Simulation summary

Within r2SCAN molecular dynamics, one impact of a neutral 25 eV Ar atom on fluorinated monoclinic HfO2(-111), with 18.3 F per nm², after adding 3.1 HF per nm² (impinging normally, impact parameters 1.60 Å (F, 2.5 Å below the top) and 0.76 Å (F, 3.6 Å below the top), slab 0 K, depth below the host's uppermost atom, negative if above) (remark: the total energy wasn't well conserved; one trajectory, not a mean) is found to have a kinetic energy (KE) of the bombarding particle after 1.2 fs of 25.02 eV, a kinetic energy (KE) of the bombarding particle after 7.1 fs of 25.00 eV, a kinetic energy (KE) of the bombarding particle after 13 fs of 24.89 eV, a kinetic energy (KE) of the bombarding particle after 18.9 fs of 24.75 eV, a kinetic energy (KE) of the bombarding particle after 24.9 fs of 24.70 eV and a kinetic energy (KE) of the bombarding particle after 30.8 fs of 24.39 eV. interstitial La in Si-rich a-SiN:H (13 at.% H) (in charge state +1, E_F = (E_VBM + E_CBM)/2, averaged over the most favourable site per cell) was studied in HSE06 on r2SCAN geometries (remark: not checked against measurements; the glass is a bond-switching model), where its dissolution energy with respect to a free La atom equals -5.09 eV. the aqueous-phase hydrolysis of the Si-Ge linkage by H3O⁺ in the Si(GeH3)3-GeH3 cluster representing SiGe (explicit solvation by 3 extra waters, 1 molar etchant, direct channel, not via an adduct) was studied in ωB97M-V/SMD//B3LYP-D4 (remark: this method missed its lab check; probably too high, as the hydronium must stay beside the bond; ωB97M-V's barriers for Ge and SiGe are far above those from measured etch rates), where its gas-phase electronic component of the free-energy barrier at 25 °C equals 202.1 kJ/mol, its solvation part of ΔG_act (continuum model, T = 25 °C) equals -76.8 kJ/mol, its ΔZPE term of the free-energy barrier ΔG‡ at 25 °C equals 2.9 kJ/mol, its thermal enthalpy term ΔH‡_therm of the Gibbs energy of activation at 25 °C equals -5.0 kJ/mol and its entropic contribution (−TΔS‡) to the Gibbs free energy of activation at 25 °C equals 65.7 kJ/mol. polar orthorhombic Hf0.75Zr0.25O2 (space group 29) with cation-site Sr at 3.12% and compensating O vacancies on 1.56% of the O sublattice (stress-free, one Hf23Zr8SrO63 SQS, homogeneous ferroelectric reversal, oxygen shifting across the cation planes via the Pbcm phase) was studied in r2SCAN+rVV10, where its mean anion displacement relative to the cations equals 0.686 Å and its effective charge per anion over the polarization reversal path equals -2.03 e. Within DD-PBE0 on HSE06 geometries, the Co_B defect in cubic BN (charge -1, spin 3/2, about Td symmetry, nucleus: Co with 4 N at 1.82 Å, part of the defect and with the most spin) (remark: transition-metal guests' couplings missed their lab check; the orbital term is left out, and may be large) is found to have a one-third of the trace of the ⁵⁹Co hyperfine tensor of -94.3 MHz and an anisotropic ⁵⁹Co hyperfine parameter b (A∥ = a + 2b) of 0.00 MHz. Within HSE06 hybrid DFT, a regular As-As bond near the interface of Al2O3 on As-terminated GaAs(001) (1.5 Å into the GaAs from interface 2, the lower As-terminated (001) face of GaAs against Al2O3, at a site bonded to 1 Al + 1 As + 2 Ga, Fermi level at the VBM of GaAs) (remark: one site in one model; a lower state of another sort isn't counted; not checked against measurements) is found to have a formation energy from the neutral site as built, charge 0 of 0.00 eV. Within ωB97M-V/C-PCM//B3LYP-D4, the aqueous cleavage of the Si-Si bond of SiH2-Si on an edge of a ten-atom cage cut from silicon and capped with H, as on a (100) face (a cluster model of silicon) by OH⁻ with N(CH3)4⁺ (3 further explicit waters, etchant at 1 mol/L, its parts already together, associative path) (remark: this method missed its lab check; no saddle was found, so a constrained structure stands in for it) is found to have a Gibbs free energy of TS2 (Si–Si bond cleavage) relative to the separated reactants at 25 °C of 19.9 kJ/mol. Within rev-vdW-DF2//r2SCAN+rVV10, BCl3 adsorbed on AlN(0001) with 3/4 ML F (three F per four top Al atoms) (associative (non-dissociative) adsorption at 1.00 nm⁻²) (remark: not checked against measurements; the slab has an unscreened polarization field; a bond of the surface opens) is found to have a ΔE_ads (negative means binding) of -1.72 eV. Within rev-vdW-DF2//r2SCAN+rVV10, the reaction O-InMe2* + N2O → O-InMe(OMe)* + N2 (oxidant's insertion; following O-H* + InMe3 → O-InMe2* + CH4; the grafted In is bonded to one O and one OH of the surface) on α-cristobalite SiO2(101) with a single-silanol surface concentration of 4.9 × 10¹⁴ cm⁻² (computational cell spanning 1.63 nm^2) (remark: not checked against measurements) is found to have an intrinsic activation energy (adsorbed state to transition state) of 1.89 eV, an energy of the transition state with respect to the infinitely separated reactants of 1.68 eV, a transition-state energy relative to the adsorbed products of 4.28 eV and an effective barrier with desorption included (largest climb from any state to a later one along the reaction path) of 1.89 eV. Within ωB97M-V/C-PCM//B3LYP-D4, H3PO4-mediated Si–O bond scission in the SiO2 model cluster SiF3-OSi(OH)F2 in water (extra explicit waters: 3, etchant: 1 M, mechanism: associative) (remark: this method missed its lab check) is found to have a ΔG(IM2) relative to isolated reactants (adduct, T = 25 °C) of 10.3 kJ/mol and a ΔG(separated reactants → product complex) at 25 °C of 23.3 kJ/mol. manganese at the coincidence-lattice interface of iridium (111) with the nitrogen-terminated (111) face of TiN (area per solute 1.02 nm², supercell with 16:13 surface cells, rotation angle 13.9°, in-plane strains in TiN of 0.8% and 0.8%) was studied in r2SCAN meta-GGA (remark: this method missed its lab check; an idealized interface, with no sites tried inside the TiN), where its effect of solute on work of separation, per solute atom, Rice-Wang (positive = cohesion-enhancing, negative = embrittling), TiN-side fracture surface carrying the solute equals 0.46 eV and its change in ideal work of separation per unit area on solute segregation, solute remaining on the TiN surface equals 0.07 J/m2. a near-interface V_Se in a-Al2O3/1L WSe2 (at a depth of 1.6 Å in single-layer WSe2 from interface 1) was studied in HSE06+D3(BJ) (remark: one site in one model; includes a wider rearrangement of the stack; this method missed its lab check), where its E(0/-1) − E_v, 1L-WSe2 equals 1.23 eV. (Si_Hf, V_O) defect pair at the 180° domain wall parallel to (100) in the polar orthorhombic Pca2₁ phase of Hf0.5Zr0.5O2 (tetragonal pattern reversed across the wall, polar layers in register, cations ordered plane by plane alternating along c, charge 0, defect at (0, 0, 0) and (0.25, -0.25, 0.25) of the non-polar parent's unit cell, O on a 3-fold site, 51 Å² of wall per defect, wall moves with O crossing the cation plane) was studied in LDA on r2SCAN+rVV10 geometries (remark: not checked against measurements; the defect partly reverses its neighbours; the wall slides freely from some places; an upper bound), where its overall activation energy for the domain wall to cross the defect, easier direction equals 1.040 eV and its E_a for domain-wall motion past the defect (overall, hard direction) equals 1.127 eV. the aqueous cleavage of the Si-O bond of SiH(GeH3)2-OH (a cluster model of SiGe) by water (3 further explicit waters, in pure water, associative path) was studied in ωB97M-V/SMD//B3LYP-D4 (remark: this method missed its lab check), where its effective activation Gibbs energy at 25 °C (maximum rise above the lowest preceding minimum, reactants included) equals 90.1 kJ/mol and its log10 of the per-bond transition state theory rate in s⁻¹ at 25 °C in pure H2O equals -3.0. Within DD-PBE0, H_i in a-Sn-Zn-O (Sn:Zn = 1:2) (Fermi energy at E_C, chemical potential set by ½H2) (remark: a learned potential made the glass; not checked against measurements) is found to have a σ_Ef at the most stable site, over samples, q = +1 of 0.12 eV and a standard deviation across samples of the formation energy at the most stable site in charge state -1 (hydride only for charge -1) of 0.21 eV. the reaction MoCl4* → MoCl3* + Cl* on Si-terminated tetragonal MoSi2(112) precovered with 16.9 Si per nm² (1.24 nm² cell) was studied in harmonic transition-state theory on RPBE//rev-vdW-DF2 (remark: the layer has a lower arrangement that the search missed; the surface itself rearranges; counts from the reactant's rearranged layer; the barrier may be too low, as DFT didn't follow the whole path; may be too fast, as any rise to the separated fragments isn't counted), where its log10 of the reaction probability per gas-surface collision at 300 °C equals 0.0. the gas-phase dissociative ionization e⁻ + TeH(NEt2) → TeH⁺ + NEt2 + 2 e⁻ was studied in B2GP-PLYP-D3(BJ)//ωB97X-D3(BJ) (remark: not checked against measurements), where its thermodynamic threshold energy at 0 K equals 10.63 eV. Within LAK on r2SCAN geometries, an O atom (bonded to 1 Ga and 3 Zn; 2.92 Å from the defect) at an O vacancy holding two H (charge 0; as two H on metals; the missing O was bonded to 2 Ga and 2 Zn; nearest metals Zn at 1.9 Å, Ga at 2.0 Å, Ga at 2.1 Å, Zn at 2.4 Å and Zn at 3.4 Å) in amorphous phase of In-Ga-Zn-O with 1:3:2 cation stoichiometry (remark: such values missed their lab check; a learned potential made the glass) is found to have a ¹⁷O quadrupole coupling constant (C_Q) of 3.26 MHz. W on Si's site in TiSi in Pnma (rich limits set by the pure elements or spontaneous vacancies, ignoring other compounds) was studied in r2SCAN meta-GGA (remark: not checked against measurements), where its defect formation energy of dissolved W, Ti-rich chemical potentials, bulk W reference equals 1.73 eV and its defect formation energy of dissolved W, Si-rich chemical potentials, bulk W reference equals 3.34 eV. the reaction SiH4* → SiH3* + H* on Si-terminated HfSi(210) (axes b < c < a) was studied in harmonic transition-state theory on RPBE//rev-vdW-DF2, where its log10 k_fwd (s⁻¹) at 200 °C equals 11.3, its log10 k_fwd (s⁻¹) at 300 °C equals 11.7, its log10 k_fwd (s⁻¹) at 400 °C equals 11.9, its log10 of the reverse rate constant in s⁻¹ at 300 °C, per site at unit coverages equals 11.9 and its log10 of the reaction probability per gas-surface collision at 300 °C equals -0.2. Within PBEsol ΔSCF on r2SCAN+rVV10 geometries, a surface O atom (bonded to Ir, and to Ti of the adsorbate; 0.7 Å above the adsorbate-free surface's top heavy atom) beside intact adsorbed Ti(OMe)4 on Ir(111), with a quarter layer of O in fcc hollows (2×2) (coverage 0.98 per nm²) (remark: its lab check passed, but had no case like this; a bond of the surface opens) is found to have an O 1s BE (vs. E_F, one-point calibration to experiment) of 529.59 eV. An ordered monolayer of the thiol C4H10S (R-SH → RS* + ½ H2, R = butyl) on theta-TaN(0001) terminated by Ta (areal density 4.48 nm⁻², 1-molecule supercell) was studied in rev-vdW-DF2 (remark: this kind of calculation missed its lab check; such changes were mostly too negative), where its overlayer-induced change in work function ΔW equals -1.97 eV. barium-doped Hf0.5Zr0.5O2, antipolar orthorhombic phase (Pbca), 6.25% of cation sites doped, 3.12% of oxygen sites vacant as compensation (coherent with the (001) plane of the polar phase at -2% biaxial strain, in its own most stable orientation, one SQS supercell (Hf15Zr15Ba2O62)) was studied in r2SCAN meta-GGA (remark: not checked against measurements), where its shortest axis of the pseudocubic unit cell equals 4.950 Å, its intermediate pseudocubic lattice parameter equals 5.206 Å and its length of the longest pseudocubic cell edge equals 5.308 Å. Within ωB97X-D3(BJ), the gas-phase protonolysis TS for W(CH3)4(OH)2 + H2O → W(CH3)3(OH)3 + CH4 (on the singlet potential energy surface) is found to have an imaginary frequency ν‡ (absolute value) of 1262 cm⁻¹ and a net Hirshfeld charge on the first reactant moiety of 0.05 e.